r²SCAN+rVV10 predicts that tetragonal Rb$_{2}$NaSbSe$_{4}$ (I$\bar{4}$2m) has a density of 4.19 g/cm³, an E$_{compound}$ − E$_{competing}$ phases of -9 meV atom⁻¹ and a cohesive energy of the solid of 3.04 eV atom⁻¹.

DFT (r2SCAN) predicts that the (105) surface plane of tetragonal Ti$_{2}$Ru (I4/mmm) has a work function of 4.14 eV.